Computed values

Within r²SCAN, N at the (10-11)[1-210] symmetric tilt grain boundary in hcp Ru (one solute atom per 0.66 nm²) (remark: not checked against measurements) is found to have a surface binding energy of the solute relative to an interstitial site in bulk Ru, negative for binding, at the most stable site on either fracture surface of -2.98 eV. N at the coincidence interface of Ru(0001) with N-terminated WC-type TaN(0001) (one solute atom per 1.01 nm², matched at 16:13 surface cells, rotated by 13.9°, TaN strained by 2.2% and 2.2%) was studied in r²SCAN (remark: not checked against measurements; an idealized interface, with no sites tried inside the TaN; the fracture surfaces are metastable), where its bulk-to-free-surface segregation energy of an interstitial solute, bulk Ru to TaN fracture surface (negative ⇒ segregation favoured) equals -0.78 eV. Within r²SCAN, B at the Ru(0001)/TiN(111) coincidence interface with Ti-terminated TiN (1 solute per 1.01 nm², 16:13 surface unit cell match, twist angle 13.9°, TiN strain 0.3% and 0.3%) (remark: not checked against measurements; an idealized interface, with no sites tried inside the TiN; the conductor would break within itself first) is found to have a ΔEFS of an interstitial solute, bulk Ru site to Ru fracture surface (negative if bound) of -1.23 eV.